Compound, System, Functional, Nearest surface Mo distance from adsorbate O [angstrom], Nearest surface Mo distance from adsorbate C [angstrom], Maximum O–C bond distance in the adsorbate [angstrom], r(O–H) within the adsorbate [angstrom]
adsorbed COOH on Mo(110) (cyclopentadienyl precoverage 2.3 nm⁻²), surface cell area 1.75 nm², rev-vdW-DF2, 2.21, 2.12, 1.38, 0.98